[r2SCAN ΔSCF on r2SCAN+rVV10 geometries] clean (001) face of HfO₂ in the monoclinic phase, surface Hf atom (bonded to 6 O, and to Cl of the adsorbate; 1.0 Å below the adsorbate-free surface's top heavy atom) beside reacted TaCl5 (split into Cl4Ta (on Hf and O) and Cl (on Hf)), surface concentration Γ = 0.95 nm⁻² (remark: its lab check passed, but had no case like this; the surface is metastable, as it has a lower form; other products may be lower; less sure for a transition metal in a compound): XPS chemical shift of Hf 4f7/2 from the substrate component = 0.33 eV, initial-state Hf 4f7/2 chemical shift referenced to the substrate signal = 0.30 eV, core-hole screening contribution to the Hf 4f7/2 BE shift relative to the substrate signal = 0.03 eV